* V<sub>3</sub>CN<sub>2</sub> (Amm2, No. 38): GGA-PBEsol longitudinal speed of sound in a polycrystal 9.373 km/s, transverse speed of sound in a polycrystal 5.238 km/s, elastic Debye temperature 828.1 K
* Zn<sub>6</sub>HfO<sub>8</sub> (Fm-3m, No. 225): SevenNet-l3i5 (machine-learned potential) longitudinal speed of sound in a polycrystal 5.368 km/s, transverse speed of sound in a polycrystal 2.556 km/s, elastic Debye temperature 382.8 K
* Ir4P4TeS3 (R3): GGA-PBEsol longitudinal speed of sound in a polycrystal 6.063 km/s, transverse speed of sound in a polycrystal 3.520 km/s, elastic Debye temperature 463.5 K
* Ga2InB2P5 (Cm): r²SCAN longitudinal speed of sound in a polycrystal 6.860 km/s, transverse speed of sound in a polycrystal 4.125 km/s, elastic Debye temperature 524.5 K
* Ta<sub>2</sub>NbCo<sub>6</sub>Cu<sub>3</sub> (Immm, No. 71): GGA-PBEsol longitudinal speed of sound in a polycrystal 5.291 km/s, transverse speed of sound in a polycrystal 2.315 km/s, elastic Debye temperature 339.7 K
* InGa<sub>2</sub>PAs<sub>2</sub> (Cm, No. 8): GGA-PBEsol longitudinal speed of sound in a polycrystal 4.832 km/s, transverse speed of sound in a polycrystal 2.748 km/s, elastic Debye temperature 317.8 K
* Ni<sub>9</sub>InSb<sub>2</sub> (P-3m1, No. 164): GGA-PBEsol longitudinal speed of sound in a polycrystal 5.570 km/s, transverse speed of sound in a polycrystal 2.964 km/s, elastic Debye temperature 425.8 K
* Hf<sub>2</sub>SiGe (Pmn2<sub>1</sub>, No. 31): GGA-PBEsol longitudinal speed of sound in a polycrystal 4.944 km/s, transverse speed of sound in a polycrystal 2.847 km/s, elastic Debye temperature 364.4 K
* Hf2TiSb (P4/mmm): GGA-PBEsol longitudinal speed of sound in a polycrystal 4.247 km/s, transverse speed of sound in a polycrystal 2.280 km/s, elastic Debye temperature 279.5 K
* Co<sub>2</sub>FeAl (P4/mmm, No. 123): GGA-PBEsol longitudinal speed of sound in a polycrystal 6.812 km/s, transverse speed of sound in a polycrystal 3.783 km/s, elastic Debye temperature 561.9 K
* Al4PAsSb2 (Amm2): GGA-PBEsol longitudinal speed of sound in a polycrystal 5.413 km/s, transverse speed of sound in a polycrystal 3.028 km/s, elastic Debye temperature 342.4 K
* Rh2Cd3In (Fmmm): HSE longitudinal speed of sound in a polycrystal 4.332 km/s, transverse speed of sound in a polycrystal 2.365 km/s, elastic Debye temperature 285.2 K